At the PBEsol level, N on Si's site next to a vacancy of Si in 4H-SiC in P63mc (in the lowest form on its migration path) (remark: the supercell may bias an open shell's anisotropy; not checked against measurements) shows a lowest principal value of the force dipole tensor at defect charge q = -2, Fermi level at the top of the valence band (positive when it dilates the crystal) of -21.7 eV, an elastic dipole P_mid (intermediate eigenvalue, positive for outward expansion of the crystal), charge -2, E_F = VBM of -9.6 eV and a maximum principal elastic dipole, charge -2, E_F − E_VBM = 0 (positive for expansion) of -7.5 eV.
According to HSE06, P on Si's site next to a vacancy of N in beta-Si3N4 in P63/m (in its lowest form at each charge) (remark: the supercell may bias an open shell's anisotropy; not checked against measurements) has a lowest principal value of the force dipole tensor at defect charge q = -3, Fermi level at the top of the valence band (positive when it dilates the crystal) of 5.6 eV, an elastic dipole P_mid (intermediate eigenvalue, positive for outward expansion of the crystal), charge -3, E_F = VBM of 11.5 eV and a maximum principal elastic dipole, charge -3, E_F − E_VBM = 0 (positive for expansion) of 27.0 eV.
According to DD-r2SCAN, a H–Ti defect pair (H_i–Ti_Al) in wurtzite aluminium nitride in P63mc (in its lowest form at each charge) (remark: the pair may not be bound; not checked against measurements) has a lowest principal value of the force dipole tensor at defect charge q = +2, Fermi level at the top of the valence band (positive when it dilates the crystal) of -0.6 eV, an elastic dipole P_mid (intermediate eigenvalue, positive for outward expansion of the crystal), charge +2, E_F = VBM of 4.0 eV and a maximum principal elastic dipole, charge +2, E_F − E_VBM = 0 (positive for expansion) of 18.4 eV.
According to RPBE, Si-site Sn (SnSi) in C54-titanium disilicide (remark: not checked against measurements) has a lowest principal value of the force dipole tensor (positive when it dilates the crystal) of 8.2 eV, a median of the three elastic dipole tensor eigenvalues (positive when the crystal tends to expand) of 9.9 eV and a highest principal component of the elastic dipole tensor, P_max (positive for expansion of the host) of 10.1 eV.
At the r²SCAN level, a H–Al defect pair (H_i–Al_Hf) in monoclinic hafnium dioxide (in its lowest form at each charge) (remark: not checked against measurements) shows a lowest principal elastic dipole moment at charge 0 (positive sign: defect expands the lattice) of -10.9 eV, an intermediate eigenvalue of the elastic dipole tensor in charge state 0 (positive for lattice expansion) of -3.3 eV and an elastic dipole tensor, max. principal value (q = 0, > 0 for expansion) of 2.4 eV.
According to PBEsol, a vacancy–Cr defect pair (VNi–CrNi) in orthorhombic nickel monosilicide in Pnma (in the lowest form on its migration path) (remark: a rival form or path lies close; not checked against measurements) has a lowest principal value of the force dipole tensor (positive when it dilates the crystal) of -6.3 eV, a median of the three elastic dipole tensor eigenvalues (positive when the crystal tends to expand) of -2.4 eV and a highest principal component of the elastic dipole tensor, P_max (positive for expansion of the host) of -0.1 eV.
According to r²SCAN, a N–B defect pair (NO–BMg) in rock-salt magnesium monoxide (in its lowest form at each charge) (remark: not checked against measurements) has a lowest principal value of the force dipole tensor at defect charge q = -2, Fermi level at the top of the valence band (positive when it dilates the crystal) of 10.2 eV, an elastic dipole P_mid (intermediate eigenvalue, positive for outward expansion of the crystal), charge -2, E_F = VBM of 19.2 eV and a maximum principal elastic dipole, charge -2, E_F − E_VBM = 0 (positive for expansion) of 19.2 eV.
According to r²SCAN, Mn in an interstitial position (Mn_i) in c-elemental silicon (in its lowest form at each charge) has a lowest principal value of the force dipole tensor at defect charge q = +1, Fermi level at the top of the valence band (positive when it dilates the crystal) of 3.0 eV, an elastic dipole P_mid (intermediate eigenvalue, positive for outward expansion of the crystal), charge +1, E_F = VBM of 3.6 eV and a maximum principal elastic dipole, charge +1, E_F − E_VBM = 0 (positive for expansion) of 3.6 eV.
At the DD-r2SCAN level, Ga-site In (InGa) in beta-gallia (in its lowest form at each charge) (remark: not checked against measurements) shows a lowest principal elastic dipole moment at charge 0 (positive sign: defect expands the lattice) of 8.9 eV, an intermediate eigenvalue of the elastic dipole tensor in charge state 0 (positive for lattice expansion) of 10.5 eV and an elastic dipole tensor, max. principal value (q = 0, > 0 for expansion) of 12.0 eV.
According to RPBE, Co on a lattice site (CoRu) in hcp elemental ruthenium in P63/mmc (remark: the same calculation in PBEsol missed its lab check) has a lowest principal value of the force dipole tensor (positive when it dilates the crystal) of -5.5 eV, a median of the three elastic dipole tensor eigenvalues (positive when the crystal tends to expand) of -5.1 eV and a highest principal component of the elastic dipole tensor, P_max (positive for expansion of the host) of -5.1 eV.
According to r²SCAN, Mo-site Re (ReMo) in alpha-moly disilicide in I4/mmm (remark: not checked against measurements) has a lowest principal value of the force dipole tensor (positive when it dilates the crystal) of -5.1 eV, a median of the three elastic dipole tensor eigenvalues (positive when the crystal tends to expand) of -1.0 eV and a highest principal component of the elastic dipole tensor, P_max (positive for expansion of the host) of -1.0 eV.
According to r²SCAN, B in an interstitial position (B_i) in hafnium zirconate (HfZrO4) in Pc (an ordered alloy, in the lowest form on its migration path) (remark: a rival form or path lies close; not checked against measurements) has a lowest principal value of the force dipole tensor at defect charge q = -1, Fermi level at the top of the valence band (positive when it dilates the crystal) of -1.2 eV, an elastic dipole P_mid (intermediate eigenvalue, positive for outward expansion of the crystal), charge -1, E_F = VBM of 10.7 eV and a maximum principal elastic dipole, charge -1, E_F − E_VBM = 0 (positive for expansion) of 19.3 eV.
At the r²SCAN level, a H–Ge defect pair (H_i–Ge_Ga) in wurtzite gallium mononitride (in its lowest form at each charge) (remark: not checked against measurements) shows a lowest principal elastic dipole moment at charge 0 (positive sign: defect expands the lattice) of 0.0 eV, an intermediate eigenvalue of the elastic dipole tensor in charge state 0 (positive for lattice expansion) of 2.6 eV and an elastic dipole tensor, max. principal value (q = 0, > 0 for expansion) of 5.1 eV.
According to DD-r2SCAN, a vacancy–P defect pair (VIn–PIn) in zinc-blende indium monophosphide (in its lowest form at each charge) has a lowest principal value of the force dipole tensor at defect charge q = -1, Fermi level at the top of the valence band (positive when it dilates the crystal) of -18.4 eV, an elastic dipole P_mid (intermediate eigenvalue, positive for outward expansion of the crystal), charge -1, E_F = VBM of -17.5 eV and a maximum principal elastic dipole, charge -1, E_F − E_VBM = 0 (positive for expansion) of -13.7 eV.
At the DD-r2SCAN level, Si-site Co (CoSi) in sinoite (disilicon dinitride oxide) (in its lowest form at each charge) (remark: the supercell may bias an open shell's anisotropy; not checked against measurements) shows a lowest principal elastic dipole moment at charge 0 (positive sign: defect expands the lattice) of 3.6 eV, an intermediate eigenvalue of the elastic dipole tensor in charge state 0 (positive for lattice expansion) of 6.3 eV and an elastic dipole tensor, max. principal value (q = 0, > 0 for expansion) of 7.5 eV.
At the HSE06 level, Zn-site Bi (BiZn) in wurtzite zinc monoxide in P63mc (in its lowest form at each charge) (remark: not checked against measurements) shows a lowest principal value of the force dipole tensor at defect charge q = +2, Fermi level at the top of the valence band (positive when it dilates the crystal) of 13.0 eV, an elastic dipole P_mid (intermediate eigenvalue, positive for outward expansion of the crystal), charge +2, E_F = VBM of 17.1 eV and a maximum principal elastic dipole, charge +2, E_F − E_VBM = 0 (positive for expansion) of 17.1 eV.
According to HSE06, a vacancy of O next to interstitial H in hexagonal La2O3 in P-3m1 (in its lowest form at each charge) (remark: the supercell may bias an open shell's anisotropy; not checked against measurements) has a lowest principal value of the force dipole tensor at defect charge q = -3, Fermi level at the top of the valence band (positive when it dilates the crystal) of 6.6 eV, an elastic dipole P_mid (intermediate eigenvalue, positive for outward expansion of the crystal), charge -3, E_F = VBM of 13.1 eV and a maximum principal elastic dipole, charge -3, E_F − E_VBM = 0 (positive for expansion) of 13.1 eV.
At the HSE06 level, N on O's site next to a vacancy of O in InGaZnO4 in P2/m (with its cations ordered, in its lowest form at each charge) (remark: the pair may not be bound; the supercell may bias an open shell's anisotropy; not checked against measurements) shows a lowest principal value of the force dipole tensor at defect charge q = +2, Fermi level at the top of the valence band (positive when it dilates the crystal) of 4.3 eV, an elastic dipole P_mid (intermediate eigenvalue, positive for outward expansion of the crystal), charge +2, E_F = VBM of 7.1 eV and a maximum principal elastic dipole, charge +2, E_F − E_VBM = 0 (positive for expansion) of 15.2 eV.
At the r²SCAN level, Mn in an interstitial position (Mn_i) in CuAu-type InGaAs2 (an ordered alloy, in the lowest form on its migration path) (remark: not checked against measurements) shows a lowest principal value of the force dipole tensor at defect charge q = +2, Fermi level at the top of the valence band (positive when it dilates the crystal) of 5.1 eV, an elastic dipole P_mid (intermediate eigenvalue, positive for outward expansion of the crystal), charge +2, E_F = VBM of 9.4 eV and a maximum principal elastic dipole, charge +2, E_F − E_VBM = 0 (positive for expansion) of 9.4 eV.
According to r²SCAN, a vacancy–Ru defect pair (VTa–RuTa) in bcc elemental tantalum (in the lowest form on its migration path) (remark: the same calculation in PBEsol missed its lab check) has a lowest principal value of the force dipole tensor (positive when it dilates the crystal) of -17.3 eV, a median of the three elastic dipole tensor eigenvalues (positive when the crystal tends to expand) of -17.0 eV and a highest principal component of the elastic dipole tensor, P_max (positive for expansion of the host) of -17.0 eV.
According to PBEsol, a vacancy–Al defect pair (VB–AlB) in cubic boron nitride (in the lowest form on its migration path) (remark: a rival form or path lies close; not checked against measurements) has a lowest principal value of the force dipole tensor at defect charge q = -3, Fermi level at the top of the valence band (positive when it dilates the crystal) of 19.4 eV, an elastic dipole P_mid (intermediate eigenvalue, positive for outward expansion of the crystal), charge -3, E_F = VBM of 29.9 eV and a maximum principal elastic dipole, charge -3, E_F − E_VBM = 0 (positive for expansion) of 34.0 eV.
At the DD-r2SCAN level, Al-site Ag (AgAl) in α-aluminium oxide in R-3c (in its lowest form at each charge) (remark: the supercell may bias an open shell's anisotropy; not checked against measurements) shows a lowest principal elastic dipole moment at charge 0 (positive sign: defect expands the lattice) of 13.8 eV, an intermediate eigenvalue of the elastic dipole tensor in charge state 0 (positive for lattice expansion) of 15.9 eV and an elastic dipole tensor, max. principal value (q = 0, > 0 for expansion) of 15.9 eV.
At the HSE06 level, an O–O defect pair (O_i–O_i) in monoclinic zirconium oxide in P21/c (in its lowest form at each charge) (remark: not checked against measurements) shows a lowest principal value of the force dipole tensor at defect charge q = +2, Fermi level at the top of the valence band (positive when it dilates the crystal) of 4.9 eV, an elastic dipole P_mid (intermediate eigenvalue, positive for outward expansion of the crystal), charge +2, E_F = VBM of 13.6 eV and a maximum principal elastic dipole, charge +2, E_F − E_VBM = 0 (positive for expansion) of 15.9 eV.
At the DD-r2SCAN level, a H–Si defect pair (H_i–Si_Al) in zinc-blende aluminium arsenide (in its lowest form at each charge) (remark: the pair may not be bound; not checked against measurements) shows a lowest principal value of the force dipole tensor at defect charge q = +2, Fermi level at the top of the valence band (positive when it dilates the crystal) of 2.1 eV, an elastic dipole P_mid (intermediate eigenvalue, positive for outward expansion of the crystal), charge +2, E_F = VBM of 2.3 eV and a maximum principal elastic dipole, charge +2, E_F − E_VBM = 0 (positive for expansion) of 5.8 eV.